DFT results

Calculations on vacancy-assisted copper migration in trimolybdenum silicide (Pm-3n) (occupying the Mo lattice site, associated with a missing Mo atom) with optB86b-vdW on r2SCAN geometries (remark: not checked against measurements) yield a vacancy–solute binding energy, positive for attraction of 0.60 eV. Calculations on vacancy-assisted lithium migration in tantalum aluminum carbide (Ta2AlC) (P6_3/mmc) (occupying the Al lattice site, associated with a missing Al atom) with RPBE on r2SCAN geometries (remark: not checked against measurements) yield a vacancy–solute binding energy, positive for attraction of -0.13 eV. Calculations on vacancy-assisted indium migration in molybdenum monophosphide (P-6m2) (occupying the P lattice site, associated with a missing P atom) with RPBE on r2SCAN geometries (remark: not checked against measurements) yield a vacancy–solute binding energy, positive for attraction of 0.07 eV. Calculations on vacancy-assisted cadmium migration in ditantalum carbide (P-3m1) (occupying the Ta lattice site, associated with a missing Ta atom) with PBEsol on r2SCAN geometries (remark: not checked against measurements) yield a vacancy–solute binding energy, positive for attraction of 1.13 eV. With optB86b-vdW on r2SCAN geometries, we obtain for In migration by the vacancy mechanism in TaSi2 (P6222) (on Si's site, paired with a vacancy of Si) (remark: not checked against measurements) a vacancy–solute binding energy, positive for attraction of 0.23 eV. With optB86b-vdW on r2SCAN geometries, we obtain for vacancy-assisted bismuth migration in divanadium nitride (P-31m) (occupying the V lattice site, associated with a missing V atom) (remark: not checked against measurements; the host rearranges differently round the pair and the lone vacancy) a vacancy–solute binding energy, positive for attraction of 3.07 eV. With RPBE on r2SCAN geometries, we obtain for vacancy-assisted niobium migration in tungsten silicide (I4/mmm) (occupying the W lattice site, associated with a missing W atom) (remark: not checked against measurements; may not be converged with the cell's size; a structure wasn't relaxed in its final electronic state) a vacancy–solute binding energy, positive for attraction of 0.00 eV. Calculations on Pt migration by the vacancy mechanism in TaN (P-62m) (on Ta's site, paired with a vacancy of Ta) with optB86b-vdW on r2SCAN geometries (remark: not checked against measurements; may not be converged with the cell's size) yield a vacancy–solute binding energy, positive for attraction of 0.03 eV. With PBEsol on r2SCAN geometries, we obtain for Li migration by the vacancy mechanism in NbB2 (P6/mmm) (on Nb's site, paired with a vacancy of Nb) (remark: not checked against measurements) a vacancy–solute binding energy, positive for attraction of 0.01 eV. With RPBE on r2SCAN geometries, we obtain for vacancy-assisted scandium migration in titanium silicocarbide (P6_3/mmc) (occupying the Si lattice site, associated with a missing Si atom) (remark: not checked against measurements) a vacancy–solute binding energy, positive for attraction of -0.06 eV. With PBEsol on r2SCAN geometries, we obtain for vacancy-assisted antimony migration in vanadium aluminium carbide (P6_3/mmc) (occupying the Al lattice site, associated with a missing Al atom) (remark: not checked against measurements) a vacancy–solute binding energy, positive for attraction of 0.52 eV. With optB86b-vdW on r2SCAN geometries, we obtain for vacancy-assisted platinum migration in hafnium monocarbide (Fm-3m) (occupying the Hf lattice site, associated with a missing Hf atom) (remark: not checked against measurements) a vacancy–solute binding energy, positive for attraction of 2.15 eV. Calculations on vacancy-assisted scandium migration in rhodium monosilicide (Pnma) (replacing rhodium, paired with a rhodium vacancy, b the shortest and c the longest axis) with PBEsol on r2SCAN geometries (remark: not checked against measurements) yield a vacancy–solute binding energy, positive for attraction of 0.43 eV. With RPBE on r2SCAN geometries, we obtain for Fe migration by the vacancy mechanism in VN (P-6m2) (on N's site, paired with a vacancy of N) (remark: not checked against measurements) a vacancy–solute binding energy, positive for attraction of 1.40 eV. With r2SCAN, we obtain for Sb migration by the vacancy mechanism in TiTaN2 (I41/amd) (an ordered alloy, on N's site, paired with a vacancy of N) (remark: not checked against measurements) a vacancy–solute binding energy, positive for attraction of 0.44 eV. With PBEsol on r2SCAN geometries, we obtain for vacancy-assisted gold migration in niobium trialuminide (I4/mmm) (occupying the Al lattice site, associated with a missing Al atom) (remark: not checked against measurements) a vacancy–solute binding energy, positive for attraction of -0.15 eV. With optB86b-vdW on r2SCAN geometries, we obtain for vacancy-assisted indium migration in molybdenum monocarbide (P-6m2) (occupying the Mo lattice site, associated with a missing Mo atom) (remark: not checked against measurements; the host rearranges differently round the pair and the lone vacancy) a vacancy–solute binding energy, positive for attraction of 0.95 eV. Calculations on vacancy-assisted chromium migration in Ru-Al compound Ru2Al3 (I4/mmm) (occupying the Ru lattice site, associated with a missing Ru atom) with RPBE on r2SCAN geometries (remark: not checked against measurements) yield a vacancy–solute binding energy, positive for attraction of 0.02 eV. With RPBE on r2SCAN geometries, we obtain for vacancy-assisted manganese migration in niobium mononitride (P-6m2) (occupying the N lattice site, associated with a missing N atom) (remark: not checked against measurements) a vacancy–solute binding energy, positive for attraction of 0.58 eV. Calculations on vacancy-assisted sodium migration in Ru-Ti compound RuTi (Pm-3m) (occupying the Ru lattice site, associated with a missing Ru atom) with RPBE on r2SCAN geometries (remark: not checked against measurements) yield a vacancy–solute binding energy, positive for attraction of 0.05 eV. Calculations on vacancy-assisted beryllium migration in hafnium mononitride (Fm-3m) (occupying the Hf lattice site, associated with a missing Hf atom) with RPBE on r2SCAN geometries (remark: not checked against measurements) yield a vacancy–solute binding energy, positive for attraction of 0.36 eV. Calculations on vacancy-assisted palladium migration in titanium monocarbide (Fm-3m) (occupying the C lattice site, associated with a missing C atom) with PBEsol on r2SCAN geometries (remark: not checked against measurements) yield a vacancy–solute binding energy, positive for attraction of 0.16 eV. Calculations on Re migration by the vacancy mechanism in MoSi2 (I4/mmm) (on Mo's site, paired with a vacancy of Mo) with RPBE on r2SCAN geometries (remark: not checked against measurements; may not be converged with the cell's size; a structure wasn't relaxed in its final electronic state) yield a vacancy–solute binding energy, positive for attraction of 0.15 eV. Calculations on vacancy-assisted beryllium migration in iridium dioxide (P4_2/mnm) (occupying the Ir lattice site, associated with a missing Ir atom) with RPBE on r2SCAN geometries (remark: not checked against measurements; a structure wasn't relaxed in its final electronic state) yield a vacancy–solute binding energy, positive for attraction of 0.02 eV.